We ran CCSD(T)//ωB97X-D3(BJ) on the gas-phase dissociative electron attachment e⁻ + CoH(chd) → CoH⁻ + chd (chd: 1,3-cyclohexadiene) (remark: not checked against measurements; spin-contaminated; a ground state's spin is unsure) and found that its thermodynamic energy threshold E<sub>thr</sub> at 0 K is 1.35 eV. We ran r²SCAN-D4//ωB97X-D3(BJ) on the gas-phase dissociative ionization e⁻ + W(CO)<sub>5</sub>(thf) → W(CO)<sub>5</sub>⁺ + THF + 2 e⁻ (thf: tetrahydrofuran) (remark: not checked against measurements) and found that its thermodynamic energy threshold E<sub>thr</sub> at 0 K is 9.84 eV. When e + W(CO)<sub>5</sub>(THF) → W(CO)<sub>5</sub>⁻ + THF (dissociative attachment, gas phase) (thf: tetrahydrofuran) is calculated with r²SCAN-D4//ωB97X-D3(BJ) (remark: not checked against measurements), the thermodynamic energy threshold E<sub>thr</sub> at 0 K is -1.07 eV. When the gas-phase ion-pair formation e⁻ + Fe(acac)3 → Fe(acac)2⁺ + acac⁻ + e⁻ (acac: acetylacetonato) is calculated with B2GP-PLYP-D3(BJ)//ωB97X-D3(BJ) (remark: not checked against measurements), the thermodynamic energy threshold E<sub>thr</sub> at 0 K is 6.25 eV. When the gas-phase dissociative electron attachment e⁻ + AlCl2(OCH2CF3) → AlCl(OCH2CF3)⁻ + Cl is calculated with CCSD(T)//ωB97X-D3(BJ) (remark: not checked against measurements), the thermodynamic energy threshold E<sub>thr</sub> at 0 K is 2.75 eV. We ran B2GP-PLYP-D3(BJ)//ωB97X-D3(BJ) on the gas-phase dissociative ionization e⁻ + Mo(CO)5(thf) → Mo(CO)4(thf) + CO⁺ + 2 e⁻ (thf: tetrahydrofuran) (remark: not checked against measurements) and found that its thermodynamic energy threshold E<sub>thr</sub> at 0 K is 15.54 eV. We ran B2GP-PLYP-D3(BJ)//ωB97X-D3(BJ) on the gas-phase dissociative ionization e⁻ + Fe(acac)3 → Fe(acac)2⁺ + acac + 2 e⁻ (acac: acetylacetonato) (remark: not checked against measurements) and found that its thermodynamic energy threshold E<sub>thr</sub> at 0 K is 9.06 eV. We ran B2GP-PLYP-D3(BJ)//ωB97X-D3(BJ) on the gas-phase dissociative ionization e⁻ + Ru(NH2)(hfac)(CO)2 → Ru(NH2)(hfac)(CO)⁺ + CO + 2 e⁻ (hfac: hexafluoroacetylacetonato) (remark: not checked against measurements) and found that its thermodynamic energy threshold E<sub>thr</sub> at 0 K is 9.79 eV.